Calculated properties

Q: What does DFT-HSE06 give for CsGe2KPd (space group P-6m2) (+1% biaxial strain in the (10-10) plane)?
A: The theoretical lowest direct bandgap is 0.896 eV, the strain energy per atom is 2.019 meV per atom and the direction-averaged in-plane stress σip (positive for tension) is 0.723 GPa.

Task: estimate the DFT-HSE06 result for AlB3P4 (space group Cm) (+0.8% biaxial strain in the (010) plane).
Answer: theoretical lowest direct bandgap 1.545 eV